Simulation summary

adsorbed SiH4 on a hydroxylated monoclinic ZrO2(-111) slab with 2.3 terminal OH, 2.3 bridging OH and 2.3 H2O per square nanometre, molecular adsorbate, areal density 0.75 nm⁻²; r2SCAN+rVV10; shortest H(adsorbate)-Zr(surface) bond length: 2.46 Å; largest Δd(Si-H) on adsorption: 0.016 Å
TiO2 (anatase) with mixed substitutional and interstitial Be doping (1 in place of Ti and 1 interstitial per 8 f.u.), most stable arrangement identified, P1 cell fully relaxed at 0 GPa, ideal anatase axis convention with a ≤ b; r2SCAN+rVV10 (remark: not checked against measurements); a: 3.768 Å; lattice constant b: 3.799 Å; cell length c: 9.493 Å; V per formula unit: 33.97 Å^3; largest departure of a unit-cell angle from 90°: 0.9 degrees